First-principles data

monoclinic HfO₂, complex of a substitutional nitrogen impurity at the oxygen site and a substitutional nitrogen impurity at the oxygen site, on the O site with 3 Hf neighbours at a mean 2.08 Å and the O site with 3 Hf neighbours at a mean 2.08 Å, net spin 1 μB at charge +3 and 2 μB at charge +2, in a metastable form at charge +2 / r2SCAN meta-GGA (remark: it has rearranged away from the named sites; such values missed their lab check) / emission width at 0 K (electron capture at charge +3): 0.53 eV
alpha-Al₂O₃ [R3̄c], molybdenum in an interstitial position, net spin 1 μB at charge -1 and 0 μB at charge -2 / r2SCAN meta-GGA (remark: one charge is never the lowest (negative U); such values missed their lab check) / emission width at 0 K (hole capture at charge -2): 0.68 eV
wurtzite AlN [P63mc], Mo on Al's site, net spin 3 μB at charge 0 and 4 μB at charge -1, in a metastable form at charge 0 / HISS (remark: such values missed their lab check) / emission width at 0 K (electron capture at charge 0): 0.51 eV / emission width at 0 K (hole capture at charge -1): 0.51 eV
4H-SiC, complex of a substitutional scandium impurity at the silicon site and a carbon interstitial, on the quasi-cubic site of Si, net spin 0 μB at charge -1 and 1 μB at charge -2 / HISS (remark: such values missed their lab check) / emission width at 0 K (hole capture at charge -2): 0.45 eV